First-principles data

## CoPdB2 [Pmc21], 1 + 1 superlattice
PBEsol results
transverse elastic wave velocity in the polycrystal: 3.234 km/s
Debye temperature (elastic): 521.2 K